Calculations on an O atom (in C5H7O2; bonded to C, and to Hf of the surface; one of 2 alike) of reacted acetylacetone (enol) (split into C5H7O2 (on Hf) and H (on O)) on bare, unpassivated amorphous HfO2 (adsorption density 0.84 nm⁻²) with HSE06 ΔSCF on r²SCAN+rVV10 geometries (remark: not checked against measurements; one small patch, and a learned potential made the glass; other products may be lower) yield a core-level shift (CLS) of O 1s with respect to O bound to C in the free acetylacetone molecule of 0.41 eV.

Calculations on RhF6* on Al/Rh-terminated RhAl(110) with Rh* preadsorbed at 15.8 nm⁻² (periodic surface cell of 1.01 square nanometres) with rev-vdW-DF2 (remark: this method missed its lab check on clean surfaces; the surface itself rearranges; the program warned about an electronic state) yield a binding energy to the surface (negative if bound) of -4.22 eV.

With r2SCAN, we obtain for Cu replacing Ni at the coincidence interface between NiAl(110) and Ru(0001) (most stable site, one solute atom per 0.93 nm², matched at 8:15 surface cells, rotated by 30°, Ru strained by -0.2% and -2.2%) (remark: an idealized interface, with no sites tried inside the Ru) a distance from the Cu solute to the nearest Al atom of 2.42 Å, a distance from the Cu solute to the nearest Ni atom of 2.45 Å, a distance from the Cu solute to the nearest Ru atom of 2.48 Å, a Bader charge on the Cu solute atom of -0.84 e and a volume of the Voronoi polyhedron around the Cu solute of 12.9 Å³.

Calculations on [Ba(C2HO4)(H2O)7]+ in water (tricapped trigonal prismatic, singlet, ligand bound by 2 carboxyl O, protonated at carboxyl O; ligand, in any protonation state: oxalate) with ωB97M-V/SMD//B3LYP-D4 with 12 explicit outer waters yield a total charge on the outer waters from IAO population analysis of 0.37 e.

Calculations on an O atom (bonded to 3 Ga; 3.61 Å from the defect) at an O vacancy (charge +2; the missing O was bonded to 2 Ga and 1 Zn; nearest metals Zn at 2.2 Å, Ga at 2.7 Å, Ga at 3.3 Å, Ga at 3.5 Å and Zn at 3.5 Å) in a-Ga-Zn-O (cation ratio Ga:Zn = 2:1) with r2SCAN (remark: such values missed their lab check; a learned potential made the glass) yield a NQCC C_Q for ¹⁷O of 6.01 MHz and an asymmetry parameter of the nuclear quadrupole interaction of 0.55.

Calculations on GaN (space group P63mc) doped with 2.7×10²¹ cm⁻³ In (6.25% of the Ga sublattice) (periodic neutral impurities, r2SCAN lattice of the undoped host, spin-orbit coupling neglected) with HSE06 on r²SCAN geometries (remark: not checked against measurements) yield a relative conduction band velocity at EF assuming one electron per dopant (doped over undoped, with the dopant-array band-folding correction) of 0.98, an unfolded CB spectral weight at EF assuming 1 e⁻ per dopant of 96 %, a relative In weight in conduction-band states at the one-electron-per-dopant filling level of 5.8 % and a projection of the pristine host conduction band onto the atom the dopant replaces, at the Fermi energy assuming one electron per dopant of 2.1 %.

Calculations on CH4 adsorbed on bare diamond(100), with symmetric dimers (2×1) (coverage 0.99 per nm², intact) with rev-vdW-DF2//r²SCAN+rVV10 (remark: the same calculation in r2SCAN+rVV10 missed its lab check) yield a ΔE_ads (negative means binding) of -0.14 eV.

With r2SCAN, we obtain for an O atom (bonded to 4 Ga; 3.28 Å from the defect) at interstitial H (charge -1; as a hydroxyl; nearest metals Ga at 2.4 Å, Ga at 2.4 Å, Ga at 2.5 Å, In at 2.6 Å and Ga at 3.1 Å) in amorphous In-Ga oxide (In:Ga = 1:2) (remark: not checked against measurements; a learned potential made the glass; metals trap two of the electrons, and in HSE06 such forms are almost never as stable as charge +1; includes a lasting rearrangement of the glass; without the cell's charged background, about 0.2 eV higher per unit of positive charge; with the core hole its sign may differ) an initial-state chemical shift of the O 1s binding energy from its mean in the defect-free film of -0.41 eV and an initial-state O 1s core-level binding energy shift relative to the same atom in the defect-free structure of -0.15 eV.

With LAK on r²SCAN geometries, we obtain for a Zn atom (bonded to 5 O; 2.62 Å from the defect) at an O vacancy with one H 3.7 Å away (charge -1; as H on metal; the missing O was bonded to 1 In, 1 Ga and 1 Zn; the metals nearest to the vacant site are In at 2.2 Å, In at 2.6 Å, Ga at 3.3 Å, Zn at 3.6 Å and Ga at 3.8 Å) in amorphous In-Ga-Zn-O (In:Ga:Zn = 2:1:1) (remark: such values missed their lab check; a learned potential made the glass; it may ionize in a larger cell; metals trap two of the electrons, and in HSE06 such forms are almost never as stable as charge +1; includes a lasting rearrangement of the glass) a ⁶⁷Zn NQCC (C_Q) of 22.7 MHz.

Calculations on a nitrogen vacancy next to boron incorporated on the silicon sublattice (VN–BSi) in β-trisilicon tetranitride (3-coordinate N site, mean N–Si bond length 1.73 Å, spin-only moments 1 μB (charge -1) and 0 μB (charge -2)) with HISS (remark: one charge is never the lowest (negative U); the pair isn't bound at some charges) yield a mass-weighted lattice relaxation ΔQ between the -1 and -2 charge states of 5.82 amu^½ Å and a peak atomic displacement for the -1/-2 charge-state pair of 0.85 Å.

With PBEsol (partly with r²SCAN force constants) + T-matrix, we obtain for gold incorporated on the carbon sublattice (AuC) in 3C-carborundum (#216) (in the q = +3 charge state) (remark: not checked against measurements; the defect's scattering is probably a little low; a charged defect's resonance can depend on the cell's size; from a small supercell, whose images affect the defect strongly) a lowest phonon scattering resonance frequency (sharp or broad) from phase-shift analysis of 2.3 THz.

Calculations on SiH3N(CH3)2* → N(CH3)2* + SiH3* on silicon-terminated C54-TiSi2(111) with 5.9 preadsorbed I/nm² (periodic surface cell of 1.36 square nanometres) with r²SCAN+rVV10//rev-vdW-DF2 (remark: the same calculation in rev-vdW-DF2 missed its lab check on clean surfaces' barriers; an adsorbed state may be short-lived; the layer has a lower arrangement that the search missed; the surface itself rearranges) yield an activation barrier relative to the adsorbed reactant of 0.59 eV.